First-principles data

Task: estimate the HSE06 hybrid DFT result for the cesium indium oxide CsInO₂ (space group R3̄m, rhombohedral).
Answer: calculated smallest direct gap 3.568 eV

Task: estimate the r2SCAN meta-GGA result for the potassium silver carbide KAgC₂ (space group P4/mmm, tetragonal).
Answer: volume 24 Å³ per atom

Q: What does MACE-MPA-0 (machine-learned potential) give for the niobium osmium arsenide NbOsAs (space group F4̄3m, cubic)?
A: The formation energy is -0.2 eV per atom.

Q: What does DFT-LDA give for the lanthanum yttrium thallium telluride LaYTl₂Te₄ (space group P2/m, monoclinic)?
A: The calculated band gap is 0.7 eV.